{"formula": "low-density amorphous structure of InGaZnO₄ at 5.53 grams per cubic centimetre", "case": "In atom (bonded to 4 O; 3.66 Å from the defect) at interstitial H (charge +1; as a hydroxyl; nearest metals Zn at 2.4 Å, Zn at 2.5 Å, Zn at 2.7 Å, In at 3.1 Å and Ga at 3.4 Å)", "xc": "HSE06 on r2SCAN geometries", "remark": "such values missed their lab check, which had only other elements; a learned potential made the glass; includes a lasting rearrangement of the glass", "quadrupole coupling constant C_Q of ¹¹⁵In [MHz]": -269}
{"formula": "single-silanol-terminated (101) surface of α-cristobalite SiO₂ with a hydroxyl density of 4.9 nm⁻²", "case": "etch step (*O)2(*S)SiF + CH3F(g) → (*O)2SiF2 + *S(CH3) (CH3F breaking the Si-S back bond; S in place of one of the site's O neighbours), 1.63 nm² cell", "xc": "transition-state theory on HSE06-D3(BJ)//r2SCAN+rVV10 with a ωB97M-V cluster correction", "remark": "r2SCAN+rVV10 missed its lab check on barriers", "base-10 logarithm of the reaction rate in s⁻¹ per unoccupied site, starting from the gaseous reactant at 1 Torr and 25 °C": -28.2, "base-10 logarithm of the reaction rate in s⁻¹ per unoccupied site, starting from the gaseous reactant at 1 Torr and 250 °C": -15.4, "base-10 logarithm of the reaction rate in s⁻¹ per unoccupied site, starting from the gaseous reactant at 1 Torr and 600 °C": -8.4, "log10 of the forward rate constant (s⁻¹) at 25 °C, starting from the adsorbed reactant": -24.3, "log10 of the forward rate constant (s⁻¹) at 250 °C, starting from the adsorbed reactant": -9.3, "log10 of the forward rate constant (s⁻¹) at 600 °C, starting from the adsorbed reactant": -1.2}